Task: estimate the LDA on r2SCAN+rVV10 geometries result for a Pca2_1 ZrO₂ (110) slab in vacuum (16 cation layers) (polar axis along c, clean surfaces) (remark: not checked against measurements).
Answer: surface energy (mean of both faces) 1.72 J/m², energy relative to the bulk monoclinic (P21/c) phase 289.5 meV per cation, energy of the crystal that it was cut from relative to the bulk monoclinic (P21/c) phase 40.1 meV per cation and magnitude of the difference between its faces' vacuum levels 0.02 eV

Task: estimate the one-shot HSE06 on r2SCAN+rVV10 orbitals and geometries result for a Pca2_1 HfO₂ (011) slab in vacuum (8 cation layers) (P along c, adsorption of 1 NH₂⁻ on the P+ surface and 1 H⁺ on the P− surface per 37 Å²) (remark: not checked against measurements).
Answer: surface energy (mean of both faces, relative to the crystal and free NH3 at 0 K) 1.27 J/m², energy relative to the bulk monoclinic (P21/c) phase and free NH3 at 0 K 439.4 meV per cation and energy of the crystal that it was cut from relative to the bulk monoclinic (P21/c) phase 71.9 meV per cation

Task: estimate the LDA on r2SCAN+rVV10 geometries result for an unsupported (100) nanosheet comprising 6 cationic layers of antipolar Pbca-Hf₀.₅Zr₀.₅O₂ ((hkl) in the 10.0 × 5.2 × 5.1 Å cell setting, Hf/Zr ordered in alternate planes, in-plane ε_xx = ε_yy = +3%, no adsorbates) (remark: not checked against measurements).
Answer: surface energy (mean of both faces, relative to the equally strained crystal) 1.84 J/m², energy relative to the bulk monoclinic (P21/c) phase without strain 682.0 meV per cation, energy of the equally strained crystal that it was cut from relative to the bulk monoclinic (P21/c) phase without strain 144.0 meV per cation and magnitude of the difference between its faces' vacuum levels 0.00 eV